First-principles data

Task: estimate the r2SCAN+D3(BJ) result for Cu substituting for Ag (3-fold site) in Ag4TeO4S [P213] (1 in 16).
Answer: substitution energy 0.36 eV

Q: What does r²SCAN give for F_{O} (site 2 of 2) in NaFeO₂ [Pc, No. 7] (1/16 substitution)?
A: The substitution energy is -0.24 eV.

Q: What does PET-OMat-S (machine-learned potential) give for Zn_{Pd} in PtPdCu₆ [P4/mmm, No. 123] (1/4 substitution)?
A: The substitution energy is 0.08 eV.

Q: What does PBEsol give for Co substituting for Pt in PtTe2 [P-3m1] (1 in 9) (remark: doubtful: it relaxed to a cell whose proportions differ from the given one's by over 8%)?
A: The substitution energy is 0.43 eV.

Q: What does r2SCAN+SOC give for In substituting for Ga in La5Ga2 [C2/c] (1 in 8) (remark: doubtful: it includes the strain energy of another functional's geometry)?
A: The substitution energy is -0.02 eV.

Task: estimate the MACE-MPA-0+D3(BJ) (machine-learned potential) result for Sn substituting for In in InGa5S6 [P3m1] (1 in 4).
Answer: substitution energy 0.27 eV

Q: What does HSE06 give for Co_{Ni} in MgNi₂O₄ [Cmcm, No. 63] (1/12 substitution) (remark: doubtful: it includes the strain energy of another functional's geometry)?
A: The substitution energy is -0.93 eV.

Task: estimate the r2SCAN+rVV10 result for P_{Si} (site 7 of 7) in GeSi₁₃ [Cm, No. 8] (1/65 substitution).
Answer: substitution energy 0.32 eV

Task: estimate the HSE06 result for Si_{P} in In₃GaPSb₃ [P1, No. 1] (1/4 substitution) (remark: doubtful).
Answer: substitution energy 1.51 eV

Task: estimate the PBEsol result for Bi_{Sn} (site 6 of 6) in Si₇GeSn₆ [Imm2, No. 44] (1/12 substitution).
Answer: substitution energy 1.00 eV

Task: estimate the SOGGA11 result for Al_{Ga} (site 3 of 7) in Mg₃Ga₁₃ [Amm2, No. 38] (1/26 substitution) (remark: doubtful: it includes the strain energy of another functional's geometry).
Answer: substitution energy 0.09 eV

Q: What does r²SCAN give for Zn substituting for Mg in MgRh3B [C2] (1 in 6)?
A: The substitution energy is 0.63 eV.